r2SCAN+rVV10 run on amorphous Si3N4 with 4.3×10¹⁴ cm⁻² NH2 and 4.3×10¹⁴ cm⁻² NH, reaction nPrCOOH → C4H7O2* + H* (by O-H scission, opening one of the surface's Si-N bonds; nPrCOOH = butanoic acid), surface cell area 1.16 nm² (remark: this method missed its lab check on barriers; its edge-sharing tetrahedra may be unusually reactive; one patch of a glass that a learned potential made; the slab has a lower form) finished: surface reaction barrier starting from the adsorbed state = 0.39 eV, energy of the transition state with respect to the separated reactants = -0.74 eV
r2SCAN+rVV10 run on hydroxylated α-Al2O3(0001) surface (15.3 bridging OH nm⁻²), reaction O-H* + Ru(EtCp)(dmpd) → O-Ru(EtCp)* + Hdmpd (first ligand exchange; dmpd = 2,4-dimethylpentadienyl), 1.37 nm² supercell (remark: this method missed its lab check on barriers; a higher saddle may lie on the way; a lower path may exist; the saddle covers only part of the step) finished: barrier height referenced to the adsorbed state = 2.97 eV, E_TS − E(separated reactants) = 1.92 eV, E_b,rev referenced to the adsorbed products = 0.73 eV
rev-vdW-DF2//r2SCAN+rVV10 run on H-covered Si(001)-2×1, strained by −3.0% in its plane, reaction C (second layer) + Si (top layer) → C (top layer) + Si (second layer) (direct exchange between the top two layers; the two bonded atoms swap places directly, with no adatom or vacancy to help), 2.22 nm² cell (remark: not checked against measurements) finished: activation energy barrier (E_a) = 3.02 eV, backward reaction barrier = 3.16 eV
rev-vdW-DF2//r2SCAN+rVV10 run on Mo(110) with a 0.5 ML p(2×1) O overlayer in threefold hollow sites, reaction N2H4 → NHNH2* + H* (dissociative adsorption), 1.12 nm² supercell (remark: r2SCAN+rVV10 missed its lab check on barriers) finished: barrier height referenced to the adsorbed state = 0.61 eV, E_TS − E(separated reactants) = -0.96 eV, backward reaction barrier = 0.70 eV
HSE06-D3(BJ)//r2SCAN+rVV10 run on amorphous SiO2 with 4.1 OH per nm², reaction O-SiMe(OMe)2* + H2O → O-SiMe(OH)(OMe)* + MeOH (co-reactant's ligand exchange; following O-H* + SiMe(OMe)3 → O-SiMe(OMe)2* + MeOH; the grafted Si is bonded to one O of the surface), 1.45 nm² cell (remark: r2SCAN+rVV10 missed its lab check on barriers; one patch of a glass that a learned potential made) finished: barrier height referenced to the adsorbed state = 1.16 eV, E_TS − E(separated reactants) = 0.66 eV, E_b,rev referenced to the adsorbed products = 0.90 eV
HSE06-D3(BJ)//r2SCAN+rVV10 with a ωB97M-V cluster correction run on Si(111) with a single hydrogen atom chemisorbed on each first-layer silicon atom, etch step (*Si)2Si(OH)2 + H2O(g) → (*Si)Si(OH)3 + *SiH (H2O breaking the Si-Si back bond; once the site has reacted with 1 H2O), cell area 1.15 nm² (remark: r2SCAN+rVV10 missed its lab check on barriers) finished: E_act (adsorbed reactants → TS) = 1.33 eV, energy of the transition state with respect to the infinitely separated reactants = 0.90 eV, ΔE‡_rev = 1.70 eV
RPBE//r2SCAN+rVV10 run on Cu (111), bare, reaction HfCp2Me2 → Hf(C5H5)Me2* + C5H5* (HfCp2Me2 = bis(cyclopentadienyl)dimethylhafnium), surface cell area 0.88 nm² (remark: r2SCAN+rVV10 missed its lab check on barriers; crowded by its periodic images) finished: surface reaction barrier starting from the adsorbed state = 2.28 eV, energy of the transition state with respect to the separated reactants = 2.72 eV
r2SCAN+rVV10 run on Si0.5Ge0.5(100)-(2×1):H (one H per dimer atom), etch step (*Si)2(*SiH)Ge(OH) + H2O(g) + H2O(g) → (*Si)(*SiH)Ge(OH)2 + *SiH + H2O(g) (H2O breaking the Ge-Si back bond, with a second H2O as the proton's relay), Ge center, neighbors before reaction O (1.81 Å), Si (2.40 Å), Si (2.41 Å) and Si (2.46 Å), scission of the 2.41 Å bond, 1.22 nm² cell (remark: this method missed its lab check on barriers; one random arrangement of the alloy) finished: E_act (adsorbed reactants → TS) = 2.06 eV, energy of the transition state with respect to the infinitely separated reactants = 1.03 eV, reverse activation barrier with respect to the adsorbed final state = 1.27 eV
r2SCAN+rVV10 run on clean rutile GeO2(110) surface, etch step HCl(g) → Cl (on 1 Ge) + H (on 1 O) (HCl splitting its H-Cl bond, starting over Ge and O), cell area 1.07 nm² (remark: not checked against measurements; no saddle was found; sensitive to the slab's thickness) finished: activation energy barrier with the start of the path taken as zero = 0.00 eV
ωB97M-V//r2SCAN+rVV10 run on AlN(10-10) with full NH2 coverage of the surface Al sites and full H coverage of the surface N sites (one per site), reaction N-AlEt2* + NH3 → N-AlEt(NH2)* + C2H6 (co-reactant's ligand exchange; following N-H* + AlEt3 → N-AlEt2* + C2H6; the grafted Al is bonded to one N and one NH2 of the surface), 0.93 nm² supercell (remark: r2SCAN+rVV10 missed its lab check on barriers; a higher saddle may lie on the way) finished: barrier height referenced to the adsorbed state = 1.60 eV, E_TS − E(separated reactants) = 1.18 eV, E_b,rev referenced to the adsorbed products = 2.11 eV
rev-vdW-DF2//r2SCAN+rVV10 run on amorphous AlOF, ligand transfer F* + Si(CH3)4 → CH3* + SiF(CH3)3, which hands CH3 to a top Al atom (originally bonded to 4 F and 2 O), 1.39 nm² cell (remark: r2SCAN+rVV10 missed its lab check on barriers; one site of one small amorphous model; the starting site has a lower form) finished: E(TS) − E(adsorbed state) = 1.98 eV, E_TS − E_separated reactants = 1.50 eV, reverse barrier height referenced to the adsorbed products = 0.94 eV, overall activation energy with desorption included, taken as the largest climb from any state to a later one = 1.98 eV
optB88-vdW//r2SCAN+rVV10 run on amorphous MoO3 with 4.1 OH per nm² (a model of molybdenum's native oxide), reaction MoO2Cl2 → MoO2Cl* + Cl*, 1.46 nm² cell (remark: r2SCAN+rVV10 missed its lab check on barriers; a lower path may exist; from a constrained structure, not a true saddle; one patch of a glass that a learned potential made) finished: surface reaction barrier starting from the adsorbed state = 0.46 eV, energy of the transition state with respect to the separated reactants = -0.48 eV